Computed values

WC predicts that GaBN2 (P3m1) (-2% biaxial strain in the (0001) plane) has an average electron effective mass of 0.40 m0. PBE0 predicts that rhombohedral As5In6P (R3) has a computed smallest valence-to-conduction band gap at the same k-point of 1.158 eV and a median optical excitation energy of 4.678 eV.